{"compound": "free-standing (101) slab of tetragonal (P42/nmc) ZrO₂ with 6 cation layers", "system": "indexed on a 3.6 × 3.6 × 5.2 Å cell, bare, doped with 1 N for O and 1 F for O per 45 Å² cell, dopants in the second cation layer", "method": "r2SCAN+rVV10", "remark": "not checked against measurements", "nearest F–N separation [Å]": 4.25, "mean change of the bond vectors well away from the dopants [Å]": 0.04}